* Zr6CoGa2 (space group P-62m): r²SCAN average QTAIM atomic volume of Zr 18.1 Å³, average QTAIM atomic volume of Co 21.0 Å³, average QTAIM atomic volume of Ga 24.6 Å³